First-principles data

| Compound | Symmetry | Case | Functional | Remark | Result |
|---|---|---|---|---|---|
| hydroxylated α-phase Al2O3(0001) at 15.3 bridging OH per nm² | - | reaction O-H* + O-AlH2(NEtMe2)* → (O)2AlH(NEtMe2)* + H2 (later ligand exchange; following O-H* + AlH3(NEtMe2) → O-AlH2(NEtMe2)* + H2; the grafted Al is bonded to one O and one OH of the surface), 1.37 nm² surface cell | HSE06-D3(BJ)//r²SCAN+rVV10 | - | theoretical thin-slab band gap including surface states before the reaction 5.66 eV; highest occupied orbital energy E_HOMO of the unreacted slab (vacuum level at zero) -6.30 eV; lowest unoccupied eigenvalue of the slab prior to the step (E_vac = 0) -0.63 eV; theoretical E_gap (thin slab, incl. surface states, TS) 5.12 eV |
| gas-phase ligand exchange between SiF4 and SiCl(CH3)3 to form SiClF3 and SiF(CH3)3 | - | - | transition-state theory with Eckart tunneling on PBE0-D3(BJ)//ωB97X-D3(BJ) | not checked against measurements | log10 k at 100 °C (high-pressure limit, k in cm³ molecule⁻¹ s⁻¹) -36.1; log10 k at 200 °C (high-pressure limit, k in cm³ molecule⁻¹ s⁻¹) -31.5; log10 k at 300 °C (high-pressure limit, k in cm³ molecule⁻¹ s⁻¹) -28.5; log10 k at 400 °C (high-pressure limit, k in cm³ molecule⁻¹ s⁻¹) -26.4 |
| β-Si3N4(10-10) with 4.5 NH2 and 4.5 NH per nm² | - | surface N atom (bonded to 2 H and Si, and to Zn of the adsorbate; donating 2 H bonds to N; level with the adsorbate-free surface's top heavy atom) beside intact adsorbed ZnEt2, coverage 0.76 per nm² | PBEsol ΔSCF on r²SCAN+rVV10 geometries | its lab check passed, but had no case like this | E_B(N 1s) (adsorbate-free surface E_vac = 0, calibrated to one experimental line) 402.40 eV; E_B(N 1s) − E_B(substrate N 1s) 0.92 eV |
| In-Ga-Zn oxide (amorphous, 2:3:1 metal atomic ratio) | - | Ga atom (bonded to 5 O; 2.51 Å from the defect) at an O vacancy holding two H (charge +2; as one H on metal and a hydroxyl; the missing O was bonded to 2 In and 2 Ga; nearest metals Ga at 1.9 Å, Ga at 2.4 Å, In at 2.5 Å, In at 3.0 Å and In at 3.4 Å) | HSE06 on r²SCAN geometries | such values missed their lab check; a learned potential made the glass | nuclear quadrupole coupling constant C_Q of ⁷¹Ga 20.9 MHz |
| otherwise clean InAs(001)-β2(2×4) | - | reaction PH3(g) + CH3* → PH2* + CH4(g) (exchange with a surface group; the molecule's H atom bonds to the surface group's C atom, and the rest of the molecule stays on the surface) at a surface In atom at the trench's edge, a neighbouring As bears H, 2.96 nm² cell | r²SCAN+rVV10 | - | transition-state interatomic distance of the H–C bond made in the reaction 1.42 Å; TS bond length of the P–H bond that is cleaved 1.77 Å; TS bond length of the In–C bond that is cleaved 2.40 Å; lower-bound estimate of the transition structure's imaginary frequency 1232 1/cm |
| a-InZnO (In:Zn = 2:1) | - | O atom (bonded to 3 In; 3.95 Å from the defect) at an O vacancy holding one H (charge -1; as H on metal; the missing O was bonded to 2 In and 1 Zn; nearest metals In at 1.4 Å, In at 2.0 Å, Zn at 3.1 Å, Zn at 3.2 Å and In at 3.7 Å) | HSE06 on r²SCAN geometries | such values missed their lab check; a learned potential made the glass; metals trap two of the electrons, and in HSE06 such forms are almost never as stable as charge +1; includes a lasting rearrangement of the glass | ¹⁷O quadrupole coupling C_Q (eQV_zz/h) 3.41 MHz |
| antipolar o-ZrO2 (Pbca) with 6.25% of cation sites occupied by Mg and 6.25% by Mo | - | σ = 0, single SQS configuration, Zr28Mg2Mo2O64 | PBEsol | not checked against measurements | E − E_Pca2_1 -4.0 meV per formula unit |
| amorphous In-Ga-Zn oxide (In:Ga:Zn = 2:1:3) | - | O atom (bonded to 1 In, 1 Ga and 2 Zn; 2.76 Å from the defect) at an O vacancy holding one H (charge +1; as H on metal; the missing O was bonded to 2 In, 1 Ga and 1 Zn; nearest metals Ga at 1.7 Å, In at 2.2 Å, In at 2.5 Å, Zn at 2.5 Å and Ga at 3.2 Å) | r2SCAN | not checked against measurements; a learned potential made the glass; without the cell's charged background, about 0.2 eV higher per unit of positive charge; with the core hole its sign may differ | O 1s XPS binding energy shift (initial-state approximation) referenced to the mean of all O sites in the defect-free film 0.28 eV; initial-state O 1s core-level shift (CLS) from the same atom's binding energy in the pristine structure 0.04 eV |
| splitting of adsorbed SiClI3 into adsorbed SiClI2 and one iodine adatom on the silicon-terminated (210) face of HfSi (axis lengths b < c < a) | - | - | harmonic transition-state theory on rev-vdW-DF2 | this method missed its lab check on barriers; an adsorbate has partly split; a pose with a barely broken bond is lower; it probably has a faster way to split | log10(k_1/s⁻¹), forward step, T = 200 °C 11.9; log10(k_1/s⁻¹), forward step, T = 300 °C 12.0; log10(k_1/s⁻¹), forward step, T = 400 °C 12.1 |
| CH3(ads) on Mo(321) precovered with cyclopentadienyl (Cp) groups at 2.4 per nm² | - | 1.67 nm² surface supercell | r²SCAN+rVV10//rev-vdW-DF2 | the same calculation in rev-vdW-DF2 missed its lab check on clean surfaces; the layer has a lower arrangement that the search missed; the clean surface was searched harder than the layer; the clean surface's cell may differ in width | adsorption energy penalty vs. the clean surface (positive = weaker binding) 0.43 eV |
| wurtzite AlN | P63mc | Ge-vacancy pair (Ge_Al–V_Al), charge +1, spin 3/2, about Cs symmetry, nucleus: N with 1 Ge at 1.81 Å and 2 Al at 1.85 Å, 3.41 Å from the atom with the most spin | r²SCAN on HSE06 geometries | - | quadrupolar coupling constant C_Q for nitrogen-14 1.81 MHz; Voronoi spin population of the atom 0.209 electrons |
| ZnO:Ce (P6₃mc) with [Ce] = 8.8×10²⁰ cm⁻³ (2.08% of Zn sites) | - | q = 0 dopants in a periodic supercell, undoped-host r2SCAN lattice parameters, site symmetry C_s, scalar-relativistic | r2SCAN | not checked against measurements | theoretical intrinsic band gap of the host material 1.232 eV |
| In-Ga-Zn oxide (amorphous, 2:1:1 metal atomic ratio) | - | Ga atom (neighbours O at 1.81, 1.85, 1.87 and 1.91 Å; nearest metal In at 3.02 Å), quenched structure 8, no defects | LAK ΔSCF on r²SCAN geometries | not checked against measurements; a learned potential made the glass | Ga 2p core-level binding energy shift relative to the Ga average in the defect-free film 0.13 eV |
| F-modified H-Si(110) (originally one H on each top Si, 7.2 F/nm² in place of H) | - | recoil ejection of SiF from the surface, whole SiF group kicked along the outward surface normal, 3 Si–Si bonds to the surface, group's Si atom 1.33 Å below the topmost atom, 1.25 nm² cell, 0 K | r²SCAN molecular dynamics | not checked against measurements | estimated final outward KE of escaped SiF following a recoil of 8.874 eV 0.11 eV; estimated final outward KE of escaped SiF following a recoil of 9.362 eV 0.64 eV |
| *N2H4 → *NH2NH + *H on CO*-precovered Ru(0001), 9.8 CO* nm⁻² | - | 1.02 nm² surface supercell | RPBE//rev-vdW-DF2 | - | activation energy (E_a) relative to the adsorbed reactant state 1.26 eV; reverse barrier referenced to the products adsorbed separately 1.59 eV; transition-state energy relative to that on the clean surface, both referenced to the gas phase 0.31 eV |
| HCHO* → CH2* + O*, Al/Cu-terminated θ-CuAl2(101) | - | - | harmonic transition-state theory on optB88-vdW//rev-vdW-DF2 | the same calculation in rev-vdW-DF2 missed its lab check on barriers | log10(k_1/s⁻¹), forward step, T = 200 °C 8.3; log10(k_1/s⁻¹), forward step, T = 300 °C 9.1; log10(k_1/s⁻¹), forward step, T = 400 °C 9.8; log10 k_b (s⁻¹ per site, unit coverages) at 300 °C -3.8; log10 of the reactive sticking coefficient at 300 °C 0.0 |
| product complex of the gas-phase ligand exchange Mo((CH3)3CN)2Cl2 + Al(CH3)3 → Mo((CH3)3CN)2(CH3)Cl + Al(CH3)2Cl | - | multiplicity: singlet | PBE0-D3(BJ)//ωB97X-D3(BJ) | not checked against measurements | H(298 K) − ΣH(free reactants, 298 K) -147.4 kJ/mol |
| β-Ga2O3 (C2/m) with P on 1.67% of the Ga sites (6.3×10²⁰ cm⁻³) | - | periodic array of neutral dopants, site beside 4 O, at the undoped r2SCAN lattice, site symmetry m, no spin-orbit coupling | TASK on r²SCAN geometries | the same calculation in HSE06 missed its lab check | increase in the optical gap ΔE_g,opt (undoped host, rigid bands, equal electron density) 1.148 eV; electron optical mass (pristine host, rigid-band model, same carrier concentration) 0.467 mₑ; unscreened plasmon energy of the undoped host at matched electron density in the rigid-band approximation (RBA) 1.94 eV |
| monoclinic ZrO2 | P21/c | Tc substitutional on Zr, total spin moment of 2 μB in the +1 charge state and 3 μB in the 0 charge state | HISS | such values missed their lab check | vertical luminescence energy for conduction-band electron capture, initial defect charge +1 2.27 eV; Franck-Condon photoionization energy for electron release from charge 0 5.39 eV |
| the reaction Ni(CH2CHCH2)* + H* → Ni* + CH3CHCH2* on Ni/Si-terminated NiSi(010) (axes b < a < c) | - | - | rev-vdW-DF2 | this method missed its lab check | activation barrier from reactants adsorbed at infinite separation 0.96 eV |
| α-cristobalite SiO2(101) with 4.9 single silanols per nm² | - | reaction Mg-O-H* + SiMe3(NMe2) → Mg-O-SiMe3* + HNMe2 (next cycle's ligand exchange; following O-H* + MgCp2 → O-Mg(C5H5)* + CpH and then O-Mg(C5H5)* + H2O → O-Mg(OH)* + CpH; the grafted Mg is bonded to two O and one OH of the surface), 1.63 nm² cell | HSE06-D3(BJ)//r²SCAN+rVV10 with a ωB97M-V cluster correction | not checked against measurements; the reference surface relaxed to a lower form; the starting fragment isn't quite the equation's | reactant E_ad (negative for exothermic adsorption) -0.98 eV |
| gaseous C6HF5 | - | name: pentafluorobenzene | G0W0@ωB97X-D3(BJ)//ωB97X-D3(BJ) | - | IE of occupied level 13, numbered from the top with degenerate levels merged 18.7 eV; IE of occupied level 14, numbered from the top with degenerate levels merged 19.8 eV; IE of occupied level 15, numbered from the top with degenerate levels merged 20.0 eV |
| co-substituted layered hexagonal Al0.75Sc0.25N (no buckling allowed) with Si at a cation fraction of 4.17% and C at an anion fraction of 4.17% | - | σ = 0, single SQS configuration, Al34Sc12Si2C2N46 | PBEsol | not checked against measurements | cell length a 3.395 Å; c-axis lattice constant 4.258 Å |
| amorphous In-Ga oxide (In:Ga = 1:5) | - | O atom (bonded to 1 In and 2 Ga at 1.82 to 2.08 Å) (the higher in coupling of 2 such), defect-free, quenched sample 5 | HSE06 on r²SCAN geometries | such values missed their lab check; a learned potential made the glass | ¹⁷O quadrupole coupling C_Q (eQV_zz/h) 5.53 MHz |
| 4H-SiC | - | Ir interstitial, 4H polytype, charge +2, spin 1/2, about Cs symmetry, nucleus: Si with 4 C at 1.77 to 2.05 Å and 1 Ir at 2.20 Å, 2.2 Å from the atom with the most spin, mean of 2 alike | DD-PBE0 on HSE06 geometries | this charge is never the stable one; sensitive to the k-mesh; the isotropic part lacks core polarization | ²⁹Si isotropic hyperfine coupling constant -1.01 MHz; anisotropic part b of the silicon-29 hyperfine interaction (where A∥ = a + 2b) -7.02 MHz |
| hydrogen interstitial in a-InGaZnO4 | - | model 7 (168 atoms/cell) | HSE06 (relaxed in HSE06) + transition-state theory with r²SCAN prefactors | a learned potential made the glass; the activation energy is too high, to judge by measurements | base-10 logarithm of the defect diffusivity in cm²/s at 100 °C in the +1 charge state -15.6; base-10 logarithm of the defect diffusivity in cm²/s at 200 °C in the +1 charge state -12.7; base-10 logarithm of the defect diffusivity in cm²/s at 300 °C in the +1 charge state -10.8; base-10 logarithm of the defect diffusivity in cm²/s at 400 °C in the +1 charge state -9.4 |
| gaseous BHMeCl | - | name: chloro(methyl)borane | G0W0@ωB97X-D3(BJ)//ωB97X-D3(BJ) | - | IE of occupied level 7, numbered from the top with degenerate levels merged 17.1 eV |
| a free-standing (011) film of 8 cation layers cut from polar orthorhombic (Pca21) HfO2 | - | polar axis c, with 4 H2O taken up on each face and 1 × (H⁺ taken off on the positive face and H⁺ added on the negative face) per 37 Å² cell | r²SCAN+rVV10 | not checked against measurements; the bare film is only metastable; some molecules are loosely bound and turn easily; sensitive to the arrangement of H | ionisation energy minus that of the adsorbate-free film (taken from the bulk valence band edge, mean of both sides) 0.35 eV |
| decomposition of CH3OH* to CH2OH* + H* over Rh(111) in the presence of coadsorbed cyclopentadienyl (Cp) at 1.9 nm⁻² | - | 1.57 nm² surface supercell | harmonic transition-state theory on optB88-vdW//rev-vdW-DF2 | the same calculation in rev-vdW-DF2 missed its lab check on clean surfaces' barriers; any barrier to entering the layer is left out | log10 of the unblocked reaction probability per gas-surface encounter at 300 °C (no blocking by the layer) -3.8 |
| ZrSi2 | Cmcm | silicon atoms randomly occupying zirconium lattice sites, concentration 18% on the zirconium sublattice, 5.9 per 100 sites overall | r²SCAN on PBEsol geometries | many defects may have changed form on relaxing; not fully relaxed | electronic density of states at the Fermi energy, N(E_F) 0.24 states/(eV atom) |
| gas-phase reaction Ti(N(CH3)2)4 + SiH3NHSiH3 → Ti(N(SiH3)2)(N(CH3)2)3 + HN(CH3)2 | - | second reactant: a molecular model of an imide bridge; surface modeled: silicon nitride | ωB97X-D3(BJ) | - | r(Ti–N) for the bond formed in the first product 1.93 Å; Mayer bond index for the Ti-N bond formed in the first product 0.86; charge on Ti in the first product from Hirshfeld population analysis 0.52 e; interatomic distance R(H-N) of the newly created bond in the second product 1.01 Å; Mayer's bond order for the new hydrogen-nitrogen bond in the second-listed product 0.98 |
| CaAl2 | Fd-3m | native Al interstitial | r2SCAN | this method missed its lab check on diffusion in compounds | migration energy ΔE_m 0.11 eV |